single manganese adatom on a bare AlN(101̄0) surface | transition-state theory on rev-vdW-DF2 with r2SCAN+rVV10's prefactor (remark: the same calculation in r2SCAN+rVV10 missed its lab check on barriers; the prefactor is assumed, and may be tenfold off) | Γ_hop per path in the second easiest direction at 25 °C 4.2e-09 s⁻¹ | Γ_hop per path in the second easiest direction at 100 °C 6.3e-05 s⁻¹
a single Os adatom on W(100) | transition-state theory on PBEsol with r2SCAN+rVV10's prefactor (remark: the same calculation in r2SCAN+rVV10 missed its lab check on barriers) | Γ_hop per path in the second easiest direction at 25 °C 1.6e-24 s⁻¹ | Γ_hop per path in the second easiest direction at 100 °C 2.9e-17 s⁻¹ | Γ_hop per path in the second easiest direction at 250 °C 5.3e-09 s⁻¹ | Γ_hop per path in the second easiest direction at 400 °C 0.00021 s⁻¹
single sodium adatom on a bare GaN(101̄0) surface | transition-state theory on PBEsol (remark: the same calculation in r2SCAN+rVV10 missed its lab check on barriers; the prefactor is assumed, and may be tenfold off) | Γ_hop per path in the second easiest direction at 25 °C 0.058 s⁻¹ | Γ_hop per path in the second easiest direction at 100 °C 48 s⁻¹ | Γ_hop per path in the second easiest direction at 250 °C 110000 s⁻¹ | Γ_hop per path in the second easiest direction at 400 °C 8.6e+06 s⁻¹
single lead adatom on a bare RuAl(110) surface | transition-state theory on r2SCAN+rVV10 with rev-vdW-DF2's prefactor (remark: this method missed its lab check on barriers; the program warned about an electronic state; the slab's magnetism may be an artefact) | Γ_hop per path in the second easiest direction at 25 °C 560 s⁻¹ | Γ_hop per path in the second easiest direction at 100 °C 51000 s⁻¹ | Γ_hop per path in the second easiest direction at 250 °C 8.7e+06 s⁻¹ | Γ_hop per path in the second easiest direction at 400 °C 1.5e+08 s⁻¹
a single Ge adatom on bare NiAl(110) | transition-state theory on RPBE with r2SCAN+rVV10's prefactor (remark: the same calculation in r2SCAN+rVV10 missed its lab check on barriers) | Γ_hop per path in the second easiest direction at 25 °C 4800 s⁻¹ | Γ_hop per path in the second easiest direction at 100 °C 260000 s⁻¹ | Γ_hop per path in the second easiest direction at 250 °C 2.4e+07 s⁻¹ | Γ_hop per path in the second easiest direction at 400 °C 3e+08 s⁻¹
Zn/m-HfO₂(1̄11) (single adatom, clean surface) | transition-state theory on HSE06//r2SCAN+rVV10 with r2SCAN+rVV10's prefactor (remark: the same calculation in r2SCAN+rVV10 missed its lab check on barriers) | Γ_hop per path in the second easiest direction at 25 °C 3.9e+11 s⁻¹ | Γ_hop per path in the second easiest direction at 100 °C 8.9e+11 s⁻¹
Ni monomer on Ru(101̄0) | transition-state theory on r2SCAN+rVV10 with PBEsol's prefactor (remark: this method missed its lab check on barriers; the program warned about an electronic state; the slab's magnetism may be an artefact) | Γ_hop per path in the second easiest direction at 25 °C 3.9e-07 s⁻¹ | Γ_hop per path in the second easiest direction at 100 °C 0.0023 s⁻¹ | Γ_hop per path in the second easiest direction at 250 °C 47 s⁻¹ | Γ_hop per path in the second easiest direction at 400 °C 11000 s⁻¹
single Ge adatom on Ge(100)-(2×1), with one H on each dimer atom | transition-state theory on rev-vdW-DF2 (remark: the same calculation in r2SCAN+rVV10 missed its lab check on barriers; the prefactor is assumed, and may be tenfold off) | Γ_hop per path in the second easiest direction at 25 °C 5.2e-10 s⁻¹ | Γ_hop per path in the second easiest direction at 100 °C 1.8e-05 s⁻¹ | Γ_hop per path in the second easiest direction at 250 °C 2.9 s⁻¹ | Γ_hop per path in the second easiest direction at 400 °C 2300 s⁻¹
a single Si adatom on Al(110) | transition-state theory on PBEsol with r2SCAN+rVV10's prefactor (remark: the same calculation in r2SCAN+rVV10 missed its lab check on barriers) | Γ_hop per path in the second easiest direction at 25 °C 6.2e-05 s⁻¹ | Γ_hop per path in the second easiest direction at 100 °C 0.14 s⁻¹ | Γ_hop per path in the second easiest direction at 250 °C 960 s⁻¹ | Γ_hop per path in the second easiest direction at 400 °C 130000 s⁻¹